Simulation summary

## gaseous AgC10H19N2 in the saturated vapor over solid Ag2(C10H19N2)2 (C10H19N2 has SMILES CC(C)(C)N=C1CCC(C)(C)[N-]1), P21/c molecular crystal with 2 formula units in the primitive unit cell
PBE0-D4//rev-vdW-DF2 results
remark: the same calculation in rev-vdW-DF2 missed its lab check on differences between like compounds; melting and decomposition are ignored; this method overstates metal-organics' vapor pressures, on average over tenfold; a very soft mode may overstate the entropy and pressure
mole fraction in the saturated vapor at a total pressure of 1 Torr: 2.1e-12

## α-cristobalite SiO2(101) with 4.9 single silanols per nm², band of the rock of CH3 bonded to N (the highest in wavenumber of 3 such; 3 modes per cell) at the reacting site after the step O-H* + Mo(NMe2)4 → O-Mo(NMe2)3* + HNMe2, 1.6 nm² cell
r²SCAN+rVV10 results
remark: not checked against measurements; the product may have lower forms
absolute IR intensity A per cell (E-field perpendicular to the surface): 2.7 km/mol